| compound | symmetry | system | functional | result | experimental value |
|---|---|---|---|---|---|
| Cs4SeCl2 | Cmmm | - | r²SCAN | calculated density 3.13 g/cm3; energy relative to competing phases 79 meV/atom; cohesive energy per atom 2.88 eV/atom | - |
| Co₂MnScSi₂ | P2₁/m | double counting: fixed, bands: r2scan, kelvin: 600 | r²SCAN+DMFT at 600 K with a fixed double counting, paramagnetic, with an assumed rate for phonons | ρ_DMFT(600 K) 232 micro-ohm cm; DMFT Seebeck coefficient at 600 K -18 μV/K | - |
| Be₂F₈LiNa₃ | C2/c | - | GGA-PBEsol | formation energy -3.02 eV/atom | - |
| AsCo₇ | Fm3̄m | - | r²SCAN | magnetic moment 1.50 Bohr magnetons per atom | - |
| B₂F₃H₇P₂ (011̄) | P1 | - | r²SCAN+rVV10 | surface energy 0.13 J m⁻² | - |
| CdLuTl₅Zr | P4/mmm | compare: mixture | PBEsol against the same mixture relaxed again | ΔE vs. competing-phase mixture (PBEsol) 24 meV/atom | - |
| BaCuPrS₃ (131) | Cmcm | - | r²SCAN+rVV10 | surface energy 0.79 J m⁻² | - |
| chalcopyrite BCuTe₂ | - | carriers: holes | a thermal average over PBEsol's bands (fitted to HSE06's, with spin-orbit coupling) | conductivity effective mass of holes from the HSE06 band structure 0.333 m₀ | - |
| Bi₃FeMo₂O₁₂ (bismuth iron molybdate) | C2/c | - | HSE06, on the structure from r²SCAN+U, of the electrons alone, at long wavelengths | Δn 0.097; index of refraction (n) 2.259 | - |
| CaCu₅K₅O₆ | C2/m | temperature: 300 | Boltzmann equation in PET-MAD, on a structure that the potential relaxed and DFT didn't | average phonon thermal conductivity at room temperature from Boltzmann transport with an ML potential 1.86 W/m·K; largest principal value of the lattice thermal conductivity tensor at room temperature (machine learning interatomic potential, phonon BTE) 2.26 W/m·K; lowest principal lattice thermal conductivity (LTC) at room temperature from a phonon BTE calculation with a machine learning potential (MLP) 1.49 W/m·K; max/min LTC anisotropy at room temperature (MLIP-BTE) 1.51; direction-averaged LTC in the isotopically pure limit at room temperature (MLP-based phonon BTE) 1.86 W/m·K; phonon ⟨Γ/ω⟩ at room temperature (MLIP, BTE) 2.73 % | - |
| O₆Se₂Te | Pa3̄ | gap: G0W0 | the Bethe-Salpeter equation (on r²SCAN's bands) | BSE binding energy of the lowest singlet exciton 0.380 eV; energy of the first bright exciton relative to the lowest singlet exciton 0.000 meV; splitting between the lowest singlet and the first non-dark singlet 0.000 meV; total oscillator strength of the lowest bright exciton 2.14 per nm³; oscillator strength f of the lowest-energy bright exciton, maximized over light polarization 2.1 per nm³ | - |
| ZrN | P63/mmc | - | r²SCAN | formation energy -1.95 eV/atom | ZrN (Fm-3m): formation enthalpy -87 kcal/mol, or -1.89 eV/atom (298 K) |
| fergusonite lutetium tantalate | C2/c | - | r²SCAN with the gap of HSE06, with independent particles | film k at 193 nm 0.34; film refractive index at 193 nm 2.91 | - |
| MgPtSn | P6̄2m | - | r²SCAN | calculated density 9.78 g/cm3; energy relative to competing phases 86 meV/atom; cohesive energy per atom 4.20 eV/atom; DOS at EF 0.32 per eV per atom | - |
| monoclinic sodium antimony disulfide | C2/c | - | r²SCAN+rVV10, averaged at 300 K | average effective mass of holes 0.35 m₀ | - |
| tetragonal scheelite BVO | I4₁/a | - | r²SCAN | calculated density 7.06 g/cm3; energy relative to competing phases -61 meV/atom; cohesive energy per atom 5.17 eV/atom | BiVO4 (pucherite, Pbcn): density 6.57 g/cm³ |
| AgBi₄Te₂ | P3̄m1 | - | r²SCAN+rVV10 | modulus of elasticity in shear 18 GPa; Young's modulus of elasticity 48 GPa | - |
| Ag₂HgZn₂ | I4/mmm | - | r²SCAN+rVV10 | calculated density 11.04 g/cm3; energy relative to competing phases 49 meV/atom; cohesive energy per atom 2.08 eV/atom; DOS at EF 0.21 per eV per atom | - |
| AgLuTe₄V₂ | P2₁/m | - | r²SCAN | magnetic moment 0.00 Bohr magnetons per atom | - |
| N₂Sr₂Zr | R3̄m | - | vdW-DF3-opt2 | formation energy -1.17 eV/atom | - |
| Fe₃Ni (110) | P4/mmm | - | r²SCAN | surface energy 2.27 J m⁻² | - |
| ScCr(BO3)2 | R-3 | - | r²SCAN | calculated density 3.82 g/cm3; energy relative to competing phases 3 meV/atom; cohesive energy per atom 6.59 eV/atom | - |
| 2H-LiSe₂Ta | P6₃/mmc | - | r²SCAN+rVV10, at 300 K with vibrations | V(300 K) from r2SCAN with phonon contributions 18.02 Å³/atom | - |
| CdZnGa3As3S2 | Cm | - | r²SCAN | compression modulus 70 GPa | - |
| α-cesium monoantimonide (100) | - | - | r²SCAN | surface energy 0.16 J m⁻² | - |
| Be₂Ni₃Si₂ | R3̄m | - | r²SCAN | magnetic moment 0.00 Bohr magnetons per atom | - |
| HfMg₂N₆Zr₃ | C2/m | wavelength: 555, thickness: 200 | GGA-PBEsol | CIELAB a* 0.00; colour coordinate b* -27; CIELAB chroma 27; fraction of incident solar radiation absorbed by a flat surface 52 %; light transmittance τv of a layer of thickness 200 nm under daylight illumination 13 %; width of the hyperbolic energy window 0.00 eV | - |
| Be3P2 | Cmmm | - | r²SCANh | calculated Eg 1.33 eV | - |
| Mn₃N₄Ni (211) | Pm3̄m | - | r²SCAN | E_vac − EF 5.02 eV | - |
| Cd2TeO5 | Cmcm | - | r²SCAN | formation energy -1.22 eV/atom | - |
| Ba4Bi3ThO12 | R-3 | no spin | r²SCAN+rVV10 | V/N 16.9 Å³/atom | - |
| C₃Cl₂Ta₂Ti₂ | P3̄m1 | - | DFT-LDA | modulus of elasticity in shear 48 GPa; Young's modulus of elasticity 123 GPa | - |